Calculated properties

orthorhombic Pt3LaS4 in Pmmm, no. 47; r2SCAN+rVV10; mass per unit volume: 9.20 g cm⁻³; decomposition energy (negative if stable): 154 meV/atom; atomization energy per atom: 5.33 eV atom⁻¹; electronic density of states at the Fermi level N(E_F): 0.61 per eV per atom
rock salt GdS; DFT-r2SCAN; mass per unit volume: 7.20 g cm⁻³; decomposition energy (negative if stable): -246 meV/atom; atomization energy per atom: 5.76 eV atom⁻¹; electronic density of states at the Fermi level N(E_F): 0.45 per eV per atom; vs experimental value: density 7.26 g/cm³ (cubic), cohesive energy 266 kcal/mol, or 5.77 eV per atom (mass spectrometry)